hybrid DFT (HSE06) predicts that S on the N site (S<sub>N</sub>) (next to 6 Mo) in TiMo<sub>3</sub>N<sub>4</sub> (space group #194) (1 of 16 replaced) has a density of states within about 0.4 eV of the Fermi level of 0.422 states/eV per atom.
OFR2 predicts that Pb on the In site (Pb<sub>In</sub>) in In<sub>3</sub>Te<sub>4</sub> (space group #215) (1 of 12 replaced) has a density of states within about 0.4 eV of the Fermi level of 0.443 states/eV per atom.
rSCAN predicts that Zr2VCN2 (space group P3m1) has a density of states within about 0.4 eV of the Fermi level of 0.419 states/eV per atom.
HSE12s predicts that Y<sub>3</sub>Si (space group #62) has a density of states within about 0.4 eV of the Fermi level of 0.928 states/eV per atom.
DFT (r2SCAN) gives Sc4SnN2S (space group P-6m2) a density of states within about 0.4 eV of the Fermi level of 0.340 states/eV per atom.
TPSS gives Ni on the Ru site (Ni<sub>Ru</sub>) in TaMn<sub>4</sub>Ru (space group #216) (1 of 4 replaced) (remark: doubtful: the average over energy may be far from the value at the Fermi level itself, and can even change the other way) a density of states within about 0.4 eV of the Fermi level of 1.257 states/eV per atom.
DFT (r2SCAN) predicts that WMoCr (space group P3m1) has a density of states within about 0.4 eV of the Fermi level of 0.528 states/eV per atom.
HISS predicts that Ti<sub>4</sub>SnC<sub>2</sub>P (space group #187) has a density of states within about 0.4 eV of the Fermi level of 0.253 states/eV per atom.
DFT (r2SCAN) predicts that a neutral missing Bi atom (v<sub>Bi</sub>) in Pd<sub>6</sub>ZnBi (space group #123) (32-atom simulation cell) has a density of states within about 0.4 eV of the Fermi level of 0.780 states/eV per atom.
MS-B86bl predicts that Pt<sub>2</sub>Si<sub>3</sub> (space group #194) has a density of states within about 0.4 eV of the Fermi level of 0.267 states/eV per atom.
DFT (PBEsol) gives a neutral missing Zn atom (v<sub>Zn</sub>) in ZrRhZnIn (space group #216) (32-atom simulation cell) a density of states within about 0.4 eV of the Fermi level of 0.515 states/eV per atom.
HSEsol gives a neutral Al vacancy (site 8 of 9) in Pt4NiCuAl9 (space group Cm) (45-atom cell) a density of states within about 0.4 eV of the Fermi level of 0.346 states/eV per atom.
OFR2 predicts that CoPdNi<sub>6</sub> (space group #65) has a density of states within about 0.4 eV of the Fermi level of 1.260 states/eV per atom, a spin polarisation near the Fermi level of -68.91 % and a largest spin moment on one atom of 1.813 μB.
rVV10 predicts that ZrWMo2S8 (space group P-6m2) (remark: doubtful: the cell's symmetry or starting geometry may have kept it from a lower structure) has a density of states within about 0.4 eV of the Fermi level of 0.154 states/eV per atom.
AM05 gives Ge on the Al site (Ge<sub>Al</sub>) (site 1 of 2) in TiPd<sub>4</sub>Al<sub>3</sub> (space group #166) (1 of 12 replaced) a density of states within about 0.4 eV of the Fermi level of 0.557 states/eV per atom.
r2SCAN+rVV10 gives a neutral Se self-interstitial (Se<sub>i</sub>) in TaW<sub>3</sub>SSe<sub>7</sub> (space group #6) (24-atom simulation cell) (remark: doubtful: the cells may differ in a second way, such as a distortion that only some of them made, so their differences needn't come from the stated change) a density of states within about 0.4 eV of the Fermi level of 0.232 states/eV per atom.